HSE06@PBE gives antifluorite potassium selenide (biaxial ε_∥ = -1.5%, (001) plane) a calculated min. direct gap of 3.207 eV.
DFT (LDA) gives PbMoCSn (Pmm2, #25) (remark: doubtful: it includes the strain energy of another functional's geometry) a formation energy per atom of 0.8 eV atom⁻¹.
DFT-PBEsol predicts that Cu2AuSn (Fm-3m) has a formation energy per atom of 0.0 eV atom⁻¹.
DFT-PBEsol gives HfSi4C3Ge2 (I-4m2, #119) (-2% [001] uniaxial strain) a V/N of 15 Å3/atom.